Crystal; Case; Functional; Remark; Result
gaseous H3PO4; name: phosphoric acid; PBE0-D3(BJ)//ωB97X-D3(BJ); -; vertical ionization potential 11.29 eV
the reaction SiBr2Cl* → SiBrCl* + Br* on Si-terminated C49-TiSi2(021) (axes a < c < b); -; RPBE//rev-vdW-DF2; -; E_a from the adsorbed reactant 0.56 eV
amorphous SiO2 surface bearing 4.1 OH groups per nm²; "reaction [C4H7O2]* + Hf(NMe2)4 → NMe2* + [C4H7O2]Hf(NMe2)3 (Hf(NMe2)4 = tetrakis(dimethylamido)hafnium) at a full inhibitor layer of butanoic acid (bound by nPrCOOH + OH* → C4H7O2* + H2O; 3.4 per nm²), 1.45 nm² of surface per supercell"; HSE06-D3(BJ)//r²SCAN+rVV10; "not checked against measurements; one patch of a glass that a learned potential made; the separated products may be too high; the slab has a lower form"; energy of the separated products relative to the separated reactants -0.27 eV
the transition state of the gas-phase ligand exchange InF3 + BH3 → InHF2 + BH2F; singlet path, step 2 of 2; ωB97X-D3(BJ); -; "distance between the B and F atoms that become bonded in the reaction 1.41 Å; Mayer bond order for the boron–fluorine bond established in the course of the reaction 0.87"